First-principles data

Q: What does r²SCAN give for ordered In0.5Ga0.5P(11-20) [No. 156] (6.0 Å thick film)?
A: The E_vac − E_VBM is 5.74 eV.

Q: What does GGA-PBEsol give for In_Ge (site 1 of 7) in PbGe7 [No. 156] (1 in every 28 substituted)?
A: The unit cell dimension a is 4.114 Å, the unit cell dimension c is 13.72 Å, the mean dopant–neighbour distance over the 4 closest atoms is 2.576 Å and the ΔV_atom/V_atom is 1.187 %.

Q: What does GGA-PBEsol give for ordered Mg0.5Zn0.5GeO3 [No. 8]?
A: The cell volume per atom is 11.1 A^3/atom.

Q: What does GGA-PBEsol give for CeZnSbO(100) [No. 129] (4.1 Å thick film)?
A: The spin polarisation in the vicinity of the Fermi level is 94.80 % and the largest atomic spin magnetic moment is 0.899 μ_B.

Q: What does GGA-PBEsol give for GeSn2N4 [No. 6]?
A: The ρ is 5.854 g cm⁻³, the mean nearest-neighbour distance is 1.939 Å, the unit cell dimension a is 8.456 Å, the b lattice parameter is 3.305 Å, the unit cell dimension c is 8.483 Å and the β (conventional cell) is 118.8 °.

Q: What does PBE+D3(BJ) give for a sheet of Bi2Te3-type In2Te3 [R-3m] (1 layer)?
A: The mean nearest-neighbour distance is 2.933 Å, the height difference Δz between the highest and lowest atoms is 7.096 Å and the unit cell dimension a is 4.194 Å.

Task: estimate the r²SCAN result for neutral Cu_i in WSeTe [No. 186] (24-atom simulation cell, with respect to the elemental phases) (remark: doubtful: it includes the strain energy of another functional's geometry).
Answer: formation enthalpy 1.82 eV

Q: What does r²SCAN+D3(BJ)-ATM give for 3R-WS2?
A: The ΔEf is -1.00 eV per atom.
In experiments on WS2 (hexagonal, P63/mmc), the formation enthalpy is -259.4 kJ/mol (298 K).